Calculated properties

TlGePS in Pmn2_1 | r²SCAN+rVV10 | density: 5.67 g/cm³ | energy above competing phases: 60 meV/atom | cohesive energy: 3.49 eV/atom
LaIr2Al2(103) slab in P4/nmm | r2SCAN | work function: 3.92 eV
LaP2(10-2) slab in P2_1/c | r²SCAN+rVV10 | ionization energy: 4.35 eV
BaIr6B2 in P4/mmm | PBE | volume: 16.3 Å³/atom
Ir3Te2Se6 in R-3 | PBEsol | density: 9.40 g/cm³ | states at Fermi level: 0.40 per eV per atom
Si: silicon with 1 B added and 4 Si removed, in charge state −2, structure f45c5e | r2SCAN | energy from the start: -1.81 eV
Cs2Cu7Se6 in R32 | r2SCAN | energy of formation: -0.50 eV/atom
ThNi3Al2 in Cmmm, (130) surface, no spin | r²SCAN+rVV10 | surface energy: 1.97 J/m2
GaN: the GaN(10−10) surface with 2 O and 1 H added, and 1 N removed, structure 38a25d | r2SCAN | energy from the start: -0.65 eV
BaPd5 in P6/mmm | PBE | calculated band gap: 0.00 eV
PaNiGa5(112) slab in P4/mmm | PET-MAD, on a structure that it relaxed and DFT didn't | adsorption energy of H by a learned potential, which relaxed the structure: -0.33 eV | adsorption energy of CO by a learned potential, which relaxed the structure: -1.51 eV | adsorption energy of H less that of CO by a learned potential, which relaxed the structure: 1.17 eV
Cs2CdP2O7 in Pnma | HSE06 | volume: 19.3 Å³/atom